1. m-HfO2, Lu at the Hf position, charge +1, spin 1, about C1 symmetry: r²SCAN on HSE06 geometries (remark: a lower, rearranged state exists) integrated spin density summed over all Hf sites -0.08 electrons, integrated spin density summed over all Lu sites 0.02 electrons, integrated spin density summed over all O sites 2.06 electrons